DFT results

formula, functional, remark, thermochemical threshold energy at 0 K [eV]
the gas-phase dissociative electron attachment e⁻ + RhCl(NH2) → RhCl⁻ + NH2, CCSD(T)//ωB97X-D3(BJ), not checked against measurements; a ground state's spin is unsure, 0.98
dissociative ionization of gaseous Si(SiH3)F to SiF⁺ + SiH3 + 2e⁻ by electron impact, r2SCAN-D4//ωB97X-D3(BJ), not checked against measurements, 9.80